{"compound": "alpha-germanium nitride", "system": "neutral hydrogen in an interstitial position (H_i), 28-atom cell", "method": "PBE", "maximum atomic displacement in the host lattice [Å]": 0.255}
{"compound": "Si8C7Ge", "space_group": "Pm", "system": "Ga substituting for Si (site 1 of 8), 1 in 16", "method": "PET-OMAD-S (machine-learned potential)", "substitutional energy [eV]": 0.75}
{"compound": "BiI3 (bismuth triiodide)", "system": "2D form", "method": "HSE06", "calculated VBM–CBM gap [eV]": 3.34}
{"compound": "Ni2Cu3", "space_group": "C2/m", "system": "(001) surface, 5.3 Å film", "method": "PBEsol", "calculated VBM–CBM gap [eV]": 0.00}
{"compound": "NaTlSb2Te4", "space_group": "P-1", "system": "neutral antimony-site vacancy (V_Sb), 32-atom cell, from the pure elements", "method": "MACE-MPA-0 (machine-learned potential)", "defect formation enthalpy ΔHf [eV]": 1.35}
{"compound": "1T-hafnium disulfide", "system": "2D form, 5 layers", "method": "LDA", "electron affinity [eV]": 5.55}
{"compound": "ordered MgS0.6Se0.4", "space_group": "R3m", "system": "(11-20) slab, 6.2 Å film", "method": "HSE06", "calculated direct band gap [eV]": 3.845}
{"compound": "Bi2Te2S", "system": "2D form", "method": "PBEsol", "electron affinity [eV]": 4.55}
{"compound": "InGaN2", "space_group": "P3m1", "system": "neutral In-on-Ga antisite, 36-atom cell, from the pure elements", "method": "PBE", "remark": "doubtful: it includes the strain energy of another functional's geometry", "defect formation enthalpy ΔHf [eV]": 1.48}
{"compound": "HfPt2Se6", "space_group": "C2/m", "method": "PBE+D3(BJ)", "unit-cell edge length a [Å]": 18.53, "lattice constant b [Å]": 3.734, "cell length c [Å]": 5.707, "calculated density [g cm⁻³]": 8.772, "mean NN distance [Å]": 2.547, "angle between the a and c axes of the conventional cell [deg]": 91.66}
{"compound": "ordered Sc0.5Al0.5N", "space_group": "R-3m", "system": "oxygen-on-nitrogen substitution (O_N), 1 in 14", "method": "r2SCAN", "remark": "doubtful: it includes the strain energy of another functional's geometry", "substitutional energy [eV]": -2.28}
{"compound": "wurtzite cadmium telluride", "space_group": "P6_3mc", "system": "(11-20) slab, 11.7 Å film", "method": "BLYP", "remark": "doubtful: it includes the strain energy of another functional's geometry", "surface energy σ [J/m²]": 0.10}
{"compound": "GaAl4P5", "space_group": "Imm2", "system": "(100) surface, 3.9 Å film", "method": "r2SCAN", "mean NN distance [Å]": 2.280, "extent of the slab's atomic coordinates along the surface normal [Å]": 2.287, "closest atom–atom distance [Å]": 2.274}
{"compound": "CoAl (cobalt aluminide)", "system": "(110) surface slab, about 8 Å thick, with Ru for the outermost Al", "method": "PBE", "work function [eV]": 5.04}
{"compound": "LiBC (lithium borocarbide)", "space_group": "P6_3/mmc", "system": "(11-20) slab, 8.2 Å film", "method": "PBE0@PBE", "electron affinity [eV]": 2.79}
{"compound": "CdHg2Se3", "space_group": "P3m1", "system": "(11-20) surface, 6.5 Å film", "method": "PBEsol", "surface energy σ [J/m²]": 0.27}
{"compound": "CsCl-type SiRu", "space_group": "Pm-3m", "system": "neutral Si vacancy, 32-atom cell", "method": "PBE", "density of states within about 0.4 eV of the Fermi energy [states/eV per atom]": 0.277}
{"compound": "CeCu2Ge2", "space_group": "I4/mmm", "system": "(100) surface, 8.2 Å film", "method": "PBEsol", "surface energy σ [J/m²]": 1.64}
{"compound": "Ba2BiPbO6", "space_group": "C2/m", "method": "MACE-MPA-0 (machine-learned potential)", "volume per atom [Å3/atom]": 16.8}
{"compound": "AlCu", "space_group": "P-6m2", "system": "(11-20) slab, 11.0 Å film", "method": "PBEsol", "calculated VBM–CBM gap [eV]": 0.00, "experimental value": "bulk AlCu (C2/m): band gap 0 eV (metallic, no gap)"}
{"compound": "Zr3SSe5", "space_group": "Cm", "method": "PBE+D3(BJ)", "shear modulus (VRH average) [GPa]": 26.72, "E_Hill [GPa]": 64.54, "νH": 0.207}
{"compound": "SnGeSiN4", "space_group": "Cc", "method": "LDA", "calculated VBM–CBM gap [eV]": 1.60}
{"compound": "MnHg2S3", "space_group": "I-4m2", "system": "selenium-on-sulfur substitution (Se_S) (next to 2 Hg and 2 Mn), 1 in 12", "method": "PBEsol", "total spin moment ms of the cell [μ_B]": 0.000, "largest local magnetic moment (spin contribution) [μ_B]": 3.802}
{"compound": "ε-dititanium nitride", "space_group": "P4_2/mnm", "system": "(100) slab, 5.0 Å film", "method": "PBE", "work function [eV]": 3.34}